Within DFT (PBEsol), monoclinic Co1 Ir2 V3 [C2/m, #12] (remark: doubtful: the cell and its end members may not have kept one structure) is found to have a mixing energy relative to VIr and VCo in the P4/mmm structure of -2.792 meV/atom.
monoclinic Co2 Ir1 V3 [C2/m, #12] was studied in DFT-LDA (remark: doubtful: it includes the strain energy of another functional's geometry), where its mixing energy relative to VIr and VCo in the P4/mmm structure equals -1.596 meV/atom.